DFT results

According to r²SCAN+rVV10, orthorhombic La-Ru-Sn compound La5RuSn2 [No. 55] has a formation energy of -0.71 eV/atom.